According to PBE+D3(BJ), SbB5N6 (space group R32) (on the lattice of AlB5N6) has a mean distance to the nearest neighbour of 1.476 Å and a mean distance from the Sb site to its 3 nearest neighbours of 1.988 Å.

According to CHGNet 0.3.0 (machine-learned potential), SiSn (space group Pm-3m) (at 2 GPa) has a volume of 21.1 Å³ per atom.

According to DFT (PBE), V2GaN (space group P6_3/mmc) (+2% uniaxial strain along [0001]) has a calculated band gap of 0.00 eV.

According to HSE06@PBE, AlBN2 (space group P3m1) (+0.75% shear strain between [1-100] and [11-20]) has a calculated smallest direct gap of 6.365 eV.

According to DFT (PBE), WTiC2 (space group P3m1) (on the lattice of WSiC2) has a mean distance to the nearest neighbour of 1.965 Å and a mean distance from the Ti site to its 4 nearest neighbours of 1.971 Å.

At the r2SCAN+D3(BJ) level, MoReSe2Te2 (space group P3m1) shows a density of states within about 0.2 eV of the Fermi level of 0.607 states/eV per atom.

According to Stillinger-Weber (force field), CdHgSe2 (space group P3m1) (+1% biaxial strain in the (0001) plane) has an energy relative to the unstrained cell of 1.688 meV/atom and a mean in-plane stress, positive in tension of 0.966 GPa.

According to HSEsol, a 2D sheet of Zr3SnS8 has an ionization energy of 7.11 eV.